We ran RPBE-D3//r²SCAN+rVV10 on HF adsorbed on Si(100)-(2×1), with one F on each dimer atom (coverage 0.85 per nm², intact) (remark: not checked against measurements) and found that its energy of adsorption, negative when adsorption is favorable is -0.25 eV.
When a surface Cu atom (bonded to 9 Cu, and to O of the adsorbate; 0.1 Å above the adsorbate-free surface's top heavy atom; one of 4 alike) beside intact adsorbed O2 on clean Cu(111) (at a coverage of 1.14/nm²) is calculated with r²SCAN on r²SCAN+rVV10 geometries, the ground-state Bader charge of Cu is 0.20 e, the Bader charge on Cu in the core-hole state, including the charge of the hole is 0.69 e and the full span of initial-state Cu 2p3/2 XPS shifts within the set of like atoms (highest − lowest) is 0.28 eV.
We ran ωB97M-V//ωB97X-D3(BJ) on the gas-phase ion-pair formation e⁻ + GeMe2(NMe2) → GeMe(NMe2)⁺ + CH3⁻ + e⁻ (remark: not checked against measurements) and found that its thermodynamic energy threshold E_thr at 0 K is 9.24 eV.
When adsorbed SiH4 + adsorbed Br → adsorbed SiH3 + adsorbed HBr on Si-terminated tetragonal MoSi2(112) is calculated with rev-vdW-DF2, the transition-state Si–H bond length for the bond being broken is 1.78 Å, the r(H···Br) of the newly forming bond in the transition structure is 1.82 Å, the magnitude of the TS imaginary frequency with the slab atoms held fixed is 623 cm⁻¹, the Q_ads^TS (Bader, net) is -0.33 e and the ZPVE correction to the forward barrier height is -0.09 eV.
When the reaction Si-O + HCl → Si-Cl + H-O of one molecule with one Si-O bond in P2O5-SiO2 glass with an atomic ratio Si:P of 8:1 (model composition Si32P4O74) (product state for one 1.63 Å Si–O bond chosen for a low-energy transition state, attacked Si bonded to 4 O, leaving O bonded to 2 Si with a bond angle of 137°) is calculated with r²SCAN+rVV10 (remark: the glass is a bond-switching model), the net Bader charge of the silicon atom under attack is 3.19 e, the partial charge (Bader) on the leaving O is -1.46 e, the Bader effective charge of the Cl atom originating from the molecule is -0.75 e and the AIM charge on the hydrogen atom being transferred is 0.65 e.
When As replacing O (As_{O}) in wurtzite BeO is calculated with DD-RSH-CAM, the d_min(As–Be), q = 0 is 2.00 Å, the Δr(As) from the lattice site, q = 0 is 0.07 Å, the d_min(As–Be), q = -1 is 1.97 Å and the Δr(As) from the lattice site, q = -1 is 0.01 Å.
We ran ωB97M-V//PBE0-D3(BJ) on the gas-phase reaction SbCl2(SMe) → SbCl2 + SMe (remark: not checked against measurements) and found that its bond strength as the dissociation enthalpy at T = 298 K is 241.4 kJ mol⁻¹, its ΔG_rxn at 298 K and 1 bar is 192 kJ mol⁻¹, its ΔG_rxn at 500 K and 1 bar is 157 kJ mol⁻¹ and its ΔG_rxn at 700 K and 1 bar is 123 kJ mol⁻¹.
When one NO molecule in hydrogenated amorphous silicon carbon nitride (SiCN:H) with 39 at.% H (model composition Si36N22C28H54) (at one supercell's bottleneck, with a closest N–H contact of 2.21 Å and its centre 2.06 Å from the nearest atom of the empty host) is calculated with rev-vdW-DF2 on r²SCAN+rVV10 geometries (remark: not checked against measurements; the glass is a bond-switching model; the search can miss sites where the gas takes an electron or reacts; the barrier is only a lower bound for its path; the top is approximate, as no saddle converged), the bottleneck energy of the easiest permeation path through the glass, relative to the permeant in vacuum is -0.03 eV and the E_TS − E_min for diffusion (TS: highest point of the easiest path through the glass, min: lowest-energy site) is 0.29 eV.
When polar orthorhombic (Pca21) Hf0.5Zr0.5O2 with Y on 6.25% of the cation sites and compensating vacancies on 1.56% of the O sites ((001) film at +3% biaxial strain, one quasi-random Hf15Zr15Y2O63 cell, uniform polarization reversal with oxygen crossing the cation planes, through Pbcm) is calculated with r²SCAN+rVV10, the volume per cation at the transition state is 34.06 Å^3 and the theoretical band gap E_g (at the transition state) is 3.40 eV.
We ran transition-state theory on rev-vdW-DF2//r²SCAN+rVV10 on the reaction Hf(NMe2)4 → Hf(NMe2)3* + NMe2* (Hf(NMe2)4 = tetrakis(dimethylamido)hafnium) at a full inhibitor layer of methanesulfonic acid (bound by MeSO3H → CH3SO3* + ½ H2; 6.1 per nm²) on clean W(110) (surface cell area 1.48 nm², p = 10 Pa) (remark: not checked against measurements; an inhibitor lifts off the surface, over an unknown barrier; from a constrained structure, not a true saddle; includes a rearrangement of the surface; the inhibitors move aside, over an unknown barrier; with estimated vibrations) and found that its log10 of the rate constant from the adsorbed state in s⁻¹ at 250 °C is -29.4.
When wurtzite AlN with Ca on 33.3% of the cation sites and V on 16.7% of the cation sites (stress-free, one quasi-random Al24Ca16V8N48 cell, single domain) is calculated with r²SCAN+rVV10 (remark: this method missed its lab check), the piezoelectric charge constant d33 is 10.6 pm/V, the piezoelectric charge constant d31 is -7.2 pm/V, the piezoelectric charge constant d15 is -11.1 pm/V and the clamped-film piezoelectric coefficient d33,f along c is 4.08 pm/V.
We ran HSE06 on r²SCAN geometries on a Ga atom (bonded to 4 O at 1.81 to 1.89 Å) in InGaZnO4 quenched into the amorphous state at 3 K ps⁻¹ (sample 2, generated by quenching, no defect introduced) (remark: such values missed their lab check; a learned potential made the glass) and found that its nuclear quadrupole coupling constant C_Q of ⁷¹Ga is 9.2 MHz.
We ran r2SCAN on the vacancy on the N sublattice near the core of the pure-screw threading dislocation with b = [0001] in AlN [#186] ([0001] Burgers vector, [0001] line, energetically preferred core among those found, defect–defect distance along the line 10.0 Å) and found that its distance r from the core center, most stable site, charge state +1 is 1.0 Å and its ΔV/V (Voronoi) of its most favorable site in the clean core (q = +1) is 4.0 %.
When the gas-phase protolysis MoOF4 + CH3OH → MoO(CH3O)F3 + HF is calculated with ωB97M-V//ωB97X-D3(BJ), the quantum tunnelling correction factor at 100 °C from the Eckart model for the highest transition state is 1.4, the quantum tunnelling correction factor at 200 °C from the Eckart model for the highest transition state is 1.3, the quantum tunnelling correction factor at 300 °C from the Eckart model for the highest transition state is 1.2 and the quantum tunnelling correction factor at 400 °C from the Eckart model for the highest transition state is 1.1.
We ran r2SCAN on the hcp Ru(0001)/12.3 Si atoms per nm²/hcp Ru(0001) junction (written bottom/top, parallel close-packed rows) (remark: an idealized interface; a lower structure may exist) and found that its mean Bader charge of the interlayer's Si atoms is 0.60 e and its shortest Si-Ru contact is 2.45 Å.
We ran r2SCAN on a symmetric Σ5 [001] tilt grain boundary on the (310) plane of CsCl-type NiAl containing Mo in place of Al (solute coverage of 1.29 nm⁻²) (remark: not checked against measurements) and found that its segregation energy relative to the equivalent site in bulk NiAl (negative if bound), most stable site is -0.45 eV.